MoN (P63/mmc), -1.5% biaxial strain in the (11-20) plane, other dimensions held / r2SCAN+SOC / density of states within about 0.2 eV of the Fermi energy: 0.344 states/eV per atom
Ta-Ni-Co compound TaNiCo$_2$ (P4/mmm, #123) / SOGGA11 / density of states within about 0.2 eV of the Fermi energy: 0.747 states/eV per atom / ⟨v$_F$⟩: 2.177 10⁵ m/s / spin polarisation near the Fermi level: -35.00 % / maximum site-projected spin moment: 0.334 μB / E$_{MCA}$ (positive: easy axis, negative: easy plane): -0.003 meV atom⁻¹ / magnetocrystalline anisotropy energy density (positive for an easy axis): -0.045 MJ/m³
Hf-Ni-Bi compound Hf$_6$NiBi$_2$ (P$\bar{6}$2m, #189) / HSE06 / density of states within about 0.2 eV of the Fermi energy: 0.443 states/eV per atom
Ni-Cu-In compound Ni$_2$CuIn$_4$ (R$\bar{3}$m, #166) / HSE06 / density of states within about 0.2 eV of the Fermi energy: 0.400 states/eV per atom
hafnium vanadium antimonide HfVSb (I4/mmm, #139) / PBEsol / density of states within about 0.2 eV of the Fermi energy: 0.555 states/eV per atom
TaZn7 (Fm-3m) / PBEsol / density of states within about 0.2 eV of the Fermi energy: 0.281 states/eV per atom
Ru-Mo compound RuMo$_3$ (P2$_1$/m, #11), at 12 GPa / rev-vdW-DF2 / density of states within about 0.2 eV of the Fermi energy: 0.929 states/eV per atom
Ru-Rh-Co compound RuRhCo (Pmm2, #25) / LDA / density of states within about 0.2 eV of the Fermi energy: 1.480 states/eV per atom / spin polarisation near the Fermi level: -6.14 % / maximum site-projected spin moment: 1.405 μB